harmonic transition-state theory on rev-vdW-DF2 gives the elementary step MoO2F2* + Zn* → MoO2F* + ZnF* on Mo(110) (remark: this method missed its lab check on barriers; the saddle is only one stage's, and another may be higher; a lower path, on which other bonds change too, may exist; the barrier may be too low, as DFT didn't follow the whole path; DFT didn't follow the whole path) a log10 of the forward rate constant in site⁻¹ s⁻¹ at 200 °C and unit coverages of 4.1, a log10 of the forward rate constant in site⁻¹ s⁻¹ at 300 °C and unit coverages of 5.8, a log10 of the forward rate constant in site⁻¹ s⁻¹ at 400 °C and unit coverages of 7.0 and a log10 of the site-normalized backward rate constant in s⁻¹ at unit coverages, 300 °C of 5.3.

harmonic transition-state theory on rev-vdW-DF2 gives the reaction BH2OC(CH3)(CHC(CH3)(O))* → BHOC(CH3)(CHC(CH3)(O))* + H* on Ru(10-11) (remark: this method missed its lab check on barriers; further bonds break past the saddle) a 200 °C forward rate constant, log10(k/s⁻¹) of 13.0, a 300 °C forward rate constant, log10(k/s⁻¹) of 13.1, a 400 °C forward rate constant, log10(k/s⁻¹) of 13.1, a log10 of the site-normalized backward rate constant in s⁻¹ at unit coverages, 300 °C of 9.6 and a log10 γ at 300 °C, γ = reaction probability per gas-surface collision of 0.0.